Compound; System; Functional; Remark; E_vac − E_VBM [eV]
VS2; sheet, +1% biaxial strain in its plane; PBEsol+U; -; 6.4
ordered Hf0.5Zr0.5S2; isolated sheet, +3% in-plane biaxial strain; PBE; -; 6.6
P2O3; isolated sheet; HSE06; -; 7.2
MnBi2Te4; isolated sheet, +3% in-plane biaxial strain; PBE; -; 5.0
PbO; isolated sheet, uniaxial Δa/a0 = +2%, with a the shortest lattice vector; PBE0@PBE; -; 6.1
MgI2; isolated sheet, uniaxial strain of -0.8% in the sheet plane, transverse to the shortest primitive vector; PBEsol; -; 6.3
GeTe; isolated sheet; HSE06; -; 4.1
ordered W0.5Mo0.5Te2; isolated sheet; HSE06; -; 5.1
ordered Hf0.75Ti0.25S2; isolated sheet, -1% in-plane biaxial strain; PBE; -; 6.0
Ge2SSe; sheet, -1.2% biaxial strain in its plane; LDA; -; 4.3
ordered Sn0.5Ge0.5Se; isolated sheet; PBE; doubtful: the k-points may have missed a band edge, or a crossing of bands; 4.8
ordered Zn0.5Cd0.5Cl2; isolated sheet; vdW-DF; -; 8.0
ordered Sc2S1.5Se1.5; isolated sheet; PBE; -; 6.5
ZnO; sheet; PBE; -; 4.3
Sb2SSeTe; isolated sheet, +3% in-plane biaxial strain; HSE06@PBE; doubtful; 5.5
MoS2; isolated sheet, uniaxial strain of -1.6% in the sheet plane, transverse to the shortest primitive vector; LDA; -; 6.0